Calculated properties

Pt(111) on MoO3(100) (molybdite structure) by r²SCAN+rVV10 with HSE06 band edges -> barrier height ΦBn 0.41 eV
Cr(110) on Ta2O5(111) (B-type pentoxide structure) by r²SCAN+rVV10 with HSE06 band edges -> barrier height ΦBn 0.73 eV
TiN on top of c-BN(110) by r²SCAN with HSE06 band edges (remark: this method failed its lab check) -> barrier height ΦBn 2.99 eV, barrier height ΦBp 2.79 eV
LaRu2 on top of Si(100) by r²SCAN with HSE06 band edges (remark: this method failed its lab check) -> barrier height ΦBn 0.10 eV, barrier height ΦBp 1.02 eV
WC on top of 3C-SiC(100) by r²SCAN with HSE06 band edges (remark: this method failed its lab check) -> barrier height ΦBn 0.50 eV, barrier height ΦBp 1.73 eV; vs measured: WC on SiC: Schottky barrier for electrons = 0.89 eV (n-type, CVD WC), Schottky barrier for holes = 1.81 eV (p-type, CVD WC)
P21/m HfTe3(001) on top of F-43m CdTe(110) by r²SCAN+rVV10 with HSE06 band edges (remark: this method failed a lab check: a barrier's change between two metals on one substrate) -> barrier height ΦBn 0.81 eV, barrier height ΦBp 0.49 eV
NbSe2 contact to monolayer ZrS3 by r²SCAN+rVV10 with HSE06 band edges (remark: this method failed a lab check: a barrier's change between two contacts, against spectra) -> barrier height ΦBn 1.056 eV, barrier height ΦBp 0.968 eV
ScNiSi on top of 4H-SiC(0001) by r²SCAN with HSE06 band edges (remark: this method failed its lab check) -> barrier height ΦBn 1.11 eV, barrier height ΦBp 2.03 eV
TiN(001) coating on wurtzite-type BeO(10−10) by r²SCAN+rVV10 with HSE06 band edges -> barrier height ΦBn 4.25 eV
PdGe on top of GaN(0001) by r²SCAN with HSE06 band edges (remark: this method failed its lab check) -> barrier height ΦBn 1.15 eV, barrier height ΦBp 2.00 eV
monolayer SnO on MoSi2(110) by r²SCAN+rVV10 with HSE06 band edges (remark: the sheet didn't stay whole; this method failed a lab check: a barrier's change between two contacts, against spectra) -> barrier height ΦBn 1.645 eV, barrier height ΦBp 2.344 eV
VPt3 on GaN(000-1) by r²SCAN with HSE06 band edges (remark: this method failed its lab check) -> barrier height ΦBn 1.88 eV, barrier height ΦBp 1.27 eV
Co(0001) coating on rhombohedral trifluoride-type AlF3(10−10) by r²SCAN+rVV10 with HSE06 band edges -> barrier height ΦBn 2.99 eV
Au on top of CdSe(0001) by r²SCAN with HSE06 band edges (remark: this method failed a lab check: a barrier's change between two contacts on one III–V crystal; this method failed a lab check: a barrier's change between two nitrides or other such compounds on Si or Ge) -> barrier height ΦBn 0.58 eV, barrier height ΦBp 0.84 eV; vs measured: Au on CdSe: Schottky barrier for electrons = 0.49 eV (300 K)
PtGe on top of Ge(100) by r²SCAN with HSE06 band edges -> barrier height ΦBn 0.77 eV, barrier height ΦBp -0.12 eV
Mg2Er on 4H-SiC(0001) by r²SCAN with HSE06 band edges (remark: this method failed its lab check; 4f levels left out) -> barrier height ΦBn 2.16 eV, barrier height ΦBp 0.98 eV